Simulation summary

- Si2H6 on the 2×1 reconstructed Si(100) surface terminated by one Cl per dimer atom, coverage 0.85 per nm², intact: r2SCAN+rVV10 (remark: not checked against measurements; at best metastable, as a reacted form is lower in r2SCAN+rVV10) adsorption energy (negative if bound) -0.23 eV
- the reaction Ni(CO)4* → Ni(CO)3* + CO* on Al/Ni-terminated NiAl(110) precovered with 4.3 C2H5 per nm², 0.94 nm² cell: rev-vdW-DF2 (remark: this method missed its lab check on clean surfaces' barriers; the layer rearranges into a higher form than its reference, and a lower one may exist; it binds differently on the clean surface) energy of the transition state less that on the clean surface, both relative to the gas 0.78 eV